Simulation summary

According to r²SCAN+rVV10, Tl₃Hg (space group R-3m, #166) has a heat of formation of 0.01 eV/atom.